Calculated properties

1. beta-Si3N4 (0001) surface bearing 6.0 NH2 and 6.0 NH per nm², etch step (*N)2SiF2 + HF(g) + HF(g) → (*N)SiF3 + *NH + HF(g) (HF breaking the Si-N back bond, with a second HF as the proton's relay; once the site has reacted with 1 HF; the site also has a dative bond to *NH2), 1.50 nm² slab cell: transition-state theory on HSE06-D3(BJ)//r²SCAN+rVV10 (remark: r2SCAN+rVV10 missed its lab check on barriers; a barrierless path may exist; a higher saddle may lie on the way; a lower path may exist; the saddle covers only a later part of the step) log10 of the first-order rate constant in s⁻¹ for reaction of the adsorbed reactant at 25 °C -9.4, log10 of the first-order rate constant in s⁻¹ for reaction of the adsorbed reactant at 250 °C 0.0, log10 of the first-order rate constant in s⁻¹ for reaction of the adsorbed reactant at 600 °C 5.1
2. OH-terminated α-cristobalite SiO2(101) with 4.9 OH nm⁻² as single silanols, reaction O-SnI3* + H2O → O-SnI2(OH)* + HI (co-reactant's ligand exchange; following O-H* + SnI4 → O-SnI3* + HI; the grafted Sn is bonded to one O of the surface), A_cell = 1.63 nm²: transition-state theory on r²SCAN+rVV10 (remark: this method missed its lab check on barriers; the products lie above the transition state; the saddle may be that of another motion) log10 of the first-order rate constant in s⁻¹ for barrier crossing from the adsorbed state at 300 °C 2.6, log10 of the first-order rate constant in s⁻¹ for barrier crossing from the adsorbed state at 400 °C 3.9
3. otherwise H-terminated Si(001)-(2×1), reaction PHC(CH3)3* → PH2* + CH2C(CH3)2(g) (β-hydride elimination; the group's β H atom goes to the P atom that bore the alkyl) at the two atoms of one dimer (Si-PHC(CH3)3 and Si-H), in-plane supercell area 2.36 nm²: transition-state theory on RPBE//r²SCAN+rVV10 (remark: not checked against measurements; a lower path may exist; a structure isn't fully relaxed) log k (base 10, s⁻¹), 400 °C 1.6, log k (base 10, s⁻¹), 600 °C 4.6, log k (base 10, s⁻¹), 800 °C 6.5, log k (base 10, s⁻¹), 1000 °C 7.8
4. mixed OH- and H-terminated Ge(100)-(2×1), one of each on every dimer, OH all on one side of the dimer row, reaction O-H* + MgCp2 → O-Mg(C5H5)* + CpH (first ligand exchange), in-plane supercell area 1.28 nm²: transition-state theory on HSE06-D3(BJ)//r²SCAN+rVV10 (remark: r2SCAN+rVV10 missed its lab check on barriers; a higher saddle may lie on the way) log₁₀ of the first-order rate constant for reaction from the adsorbed state, in s⁻¹, at 100 °C 5.4, log₁₀ of the first-order rate constant for reaction from the adsorbed state, in s⁻¹, at 200 °C 6.6, log₁₀ of the first-order rate constant for reaction from the adsorbed state, in s⁻¹, at 300 °C 7.3, log₁₀ of the first-order rate constant for reaction from the adsorbed state, in s⁻¹, at 400 °C 7.9